an Ta atom occupying an Ru site in amorphous Ru50Ta50 (averaged over the different sites) was studied in PBEsol on r2SCAN geometries (remark: not checked against measurements; a learned potential made the glass; only 2 sites gave a value), where its substitution energy relative to bulk Ta and bulk Ru equals 0.48 eV.
Within BEEF-vdW on rescaled rev-vdW-DF2 geometries, the Ta_W defect 4.6 Å below the W(100) surface (remark: the same calculation in rev-vdW-DF2 missed its lab check on pure metals) is found to have a substitution energy of Ta for W relative to bulk Ta and bulk W of -0.27 eV.
As in place of one Mo atom 2.3 Å below the stepped Mo(321) surface was studied in rev-vdW-DF2 (remark: this method missed its lab check on pure metals), where its substitution energy of As for Mo (As referenced to gas-phase AsH3 minus 3/2 H2, Mo to solid Mo) equals -0.24 eV and its energy of the impurity at this site relative to the same kind of site 4.0 Å deep (negative means more stable here) equals 0.12 eV.
Within BEEF-vdW on rescaled rev-vdW-DF2 geometries, Nb in place of one Ni atom 4.0 Å below the Ni/Si-terminated NiSi(111) surface (axes b < a < c) (remark: the same calculation in rev-vdW-DF2 missed its lab check on pure metals) is found to have an E_sub (Nb from Nb(s), Ni to FM Ni(s)) of 1.53 eV.
B in place of one Ru atom 4.2 Å below the Ru/Si-terminated CsCl-type RuSi(110) surface (B relaxes off the site) was studied in rev-vdW-DF2 (remark: this method missed its lab check on pure metals), where its substitution energy of B for Ru (B referenced to gas-phase BH3 minus 3/2 H2, Ru to solid Ru) equals 2.68 eV.
Within RPBE on rescaled rev-vdW-DF2 geometries, P in place of one Si atom 4.2 Å below the Si-terminated TaSi2(10-12) surface (remark: the same calculation in rev-vdW-DF2 missed its lab check on pure metals) is found to have a substitution energy of P for Si (P referenced to gas-phase PH3 minus 3/2 H2, Si to solid Si) of 0.11 eV.
silver incorporated at one Si lattice site 2.7 Å beneath the IrSi(011) surface (Si-terminated) (indices refer to a cell with b < a < c) was studied in BEEF-vdW on rescaled rev-vdW-DF2 geometries (remark: the same calculation in rev-vdW-DF2 missed its lab check on pure metals), where its substitution energy of Ag for Si relative to bulk Ag and bulk Si equals 3.59 eV.
the (111) face of palladium with one antimony atom incorporated substitutionally in its first atomic layer was studied in rev-vdW-DF2 (remark: this method missed its lab check on pure metals), where its substitution energy of Sb for Pd (Sb referenced to gas-phase SbH3 minus 3/2 H2, Pd to solid Pd) equals -4.05 eV and its energy of the impurity at this site relative to the same kind of site 4.5 Å deep (negative means more stable here) equals -0.63 eV.
Nb in place of one Al atom 4.4 Å below the Al/Ir-terminated IrAl(110) surface was studied in rev-vdW-DF2 (remark: this method missed its lab check on pure metals), where its substitution energy of Nb for Al relative to bulk Nb and bulk Al equals 1.60 eV.
Ti in place of one Ni atom in the top plane of the ferromagnetic Ni(111) surface was studied in BEEF-vdW on rescaled rev-vdW-DF2 geometries (remark: the same calculation in rev-vdW-DF2 missed its lab check on pure metals), where its E_sub (Ti from Ti(s), Ni to FM Ni(s)) equals -1.26 eV and its energy of the impurity at this site relative to the same kind of site 4.0 Å deep (negative means more stable here) equals 0.18 eV.
Within BEEF-vdW on rescaled rev-vdW-DF2 geometries, carbon incorporated at one Al lattice site 4.0 Å beneath the Al3Ti(110) surface (Al-terminated) (optimized geometry has C off its nominal site) (remark: the same calculation in rev-vdW-DF2 missed its lab check on pure metals) is found to have a substitution energy E_subst with CH4 gas minus 2 H2 as the C source and solid Al as the Al sink of 3.41 eV.
Within BEEF-vdW on rescaled rev-vdW-DF2 geometries, a single H-for-Ni substitution 2.1 Å under the mixed Al–Ni termination of NiAl(110) (H sits at the side of the vacancy, whose formation is included) (remark: the same calculation in rev-vdW-DF2 missed its lab check on pure metals) is found to have a substitution energy (H taken from gaseous ½ H2, Ni returned to ferromagnetic solid Ni) of 1.66 eV and an energy of the impurity at this site relative to the same kind of site 4.2 Å deep (negative means more stable here) of -0.06 eV.
Within RPBE on rescaled rev-vdW-DF2 geometries, molybdenum incorporated at one Al lattice site 4.0 Å beneath the Al3Ta(110) surface (Al-terminated) (remark: the same calculation in rev-vdW-DF2 missed its lab check on pure metals) is found to have a substitution energy of Mo for Al relative to bulk Mo and bulk Al of 1.31 eV.
Within RPBE on rescaled rev-vdW-DF2 geometries, the Al_Rh defect 2.2 Å below the Rh(111) surface (remark: the same calculation in rev-vdW-DF2 missed its lab check on pure metals) is found to have a substitution energy of Al for Rh relative to bulk Al and bulk Rh of -2.10 eV and an energy of the impurity at this site relative to the same kind of site 4.3 Å deep (negative means more stable here) of -0.41 eV.
Within rev-vdW-DF2, a single Ru-for-Co substitution 0.9 Å under the mixed Co–Si termination of CoSi(100) (remark: this method missed its lab check on pure metals; the clean slab may be magnetic) is found to have an E_sub (Ru from Ru(s), Co to FM Co(s)) of -0.01 eV.
C in place of one Ti atom 1.8 Å below the Si-terminated C54-TiSi2(111) surface (axes a < b < c, C relaxes off the site) was studied in rev-vdW-DF2 (remark: this method missed its lab check on pure metals; the clean surface is partly reconstructed), where its substitution energy E_subst with CH4 gas minus 2 H2 as the C source and solid Ti as the Ti sink equals 5.01 eV.